DFT results

With DD-RSH-CAM, we obtain for Nb replacing B (Nb_B) in cubic BAs (space group F-43m, No. 216) a distance from the Nb atom to its nearest neighbour, B (charge -2) of 2.11 Å and a displacement of the Nb atom from the lattice site (charge -2) of 2.07 Å.